GGA-PBEsol gives YGa2InN4 (P2/m) a density of 7.265 g/cm³, a mean distance to the nearest neighbour of 2.160 Å, a lattice constant a of 5.440 Å, a lattice constant b of 3.239 Å, a lattice constant c of 5.457 Å and a β of the conventional cell of 108.4 °.
PET-OMat-S (machine-learned potential) gives Fe2Co2Pd (I4mm) ((100) in-plane biaxial strain of +1.5%) an energy relative to the unstrained cell of 3.402 meV/atom and a mean in-plane stress, positive in tension of 3.000 GPa.
GFN1-xTB (tight binding) gives GaB5N3As3 (P3m1) (at 4.5 GPa) a volume of 10.5 Å³/atom.
GGA-PBE gives PbSnCSe (R3m) (P = 2 GPa) a volume of 26.6 Å³/atom.
vdW-DF-cx gives GaAlNAs (R3m) a theoretical band gap of 0.00 eV.
PET-MAD-S 1.6 (machine-learned potential) gives Ge2SiC (Pmm2) (+1% uniaxial strain along [010]) (remark: doubtful: it relaxed to a cell whose proportions differ from the given one's by over 8%) an energy relative to the unstrained cell of 0.837 meV/atom and a uniaxial stress, positive in tension of 1.548 GPa.
GGA-PBEsol predicts that RbGaO2 (Fd-3m) ((001) in-plane biaxial strain of -2%) has a density of 4.286 g/cm³, a mean distance to the nearest neighbour of 2.209 Å, a shortest distance from Rb to its first shell of neighbours of 3.414 Å and a longest distance from Rb to its first shell of neighbours of 3.614 Å.
WC gives an ultrathin sheet of ZrNCl (zirconium nitride chloride) a theoretical band gap of 1.91 eV.